Computed values

Within GW (G0W0 from PBE), tetragonal ordered Cd0.5Zn0.5Te (P-4m2) is found to have a theoretical band gap of 1.39 eV.